When tetragonal CuTa8 (I4/mmm, No. 139) is calculated with r2SCAN+D3(BJ)-ATM+SOC, the V/N is 17.3 Å³/atom. We ran LDA on tetragonal Li6SbAs (P4/mmm, No. 123) (superlattice with 1/1 periodicity) and found that its hole conductivity effective mass (directional harmonic mean) is 0.304 m₀. We ran LDA on orthorhombic CdSr2O3 (Immm, No. 71) and found that its calculated direct gap Eg,dir is 2.326 eV. We ran PBEsol on cubic BiGaMg (F-43m, No. 216) (remark: without LO-TO splitting) and found that its highest optical phonon frequency at Γ is 212 cm⁻¹. We ran r2SCAN on FeSi-type cobalt monosilicide (ε_[110] = +1.2%, uniaxial) and found that its strain energy is 1.556 meV atom⁻¹ and its longitudinal stress in uniaxial tension (+) or compression (−) is 3.898 GPa. We ran PBEsol on TaNbMo (Imma) (remark: without LO-TO splitting) and found that its highest optical phonon frequency at Γ is 374 cm⁻¹. When B2NP (P-4m2) is calculated with GFN1-xTB (tight binding) (remark: doubtful), the average electron effective mass is 0.62 m₀. When cubic SnAu4Mg (F-43m, No. 216) is calculated with HSE06, the average DOS within approximately ±0.4 eV of the Fermi level is 0.267 states/eV per atom. When monoclinic discandium trisulfide (C2/m, No. 12) (uniaxial ε_[010] = -2.25%, ε⊥ = 0) is calculated with LDA, the strain energy is 4.862 meV atom⁻¹ and the longitudinal stress in uniaxial tension (+) or compression (−) is -3.558 GPa. When rhombohedral La2SbTe (R-3m, No. 166) is calculated with SG4, the calculated band gap is 0.00 eV. We ran r2SCAN on rhombohedral Hg3S2Te (R3m, No. 160) and found that its wavenumber of the lowest-lying optical phonon at the Brillouin zone centre (negative if imaginary) is 15.30 cm⁻¹. When cubic TaAlPb2O6 (Fm-3m, No. 225) is calculated with r2SCAN, the hole conductivity effective mass (directional harmonic mean) is 0.464 m₀. We ran r2SCAN on tetragonal Sn2HgMgP4 (I-4, No. 82) and found that its calculated band gap is 0.95 eV. When monoclinic lead pyroantimonate (C2/m, No. 12) is calculated with HSE06 (remark: doubtful), the average electron effective mass is 0.53 m₀. When tetragonal PtTiZr (I4mm, No. 107) is calculated with LDA, the average DOS within approximately ±0.2 eV of the Fermi level is 0.561 states/eV per atom and the mean magnitude of the group velocity on the Fermi surface is 4.690 10⁵ m/s. We ran PBEsol on rhombohedral AcCsSeTe (R3m, No. 160) and found that its hole conductivity effective mass (directional harmonic mean) is 0.515 m₀.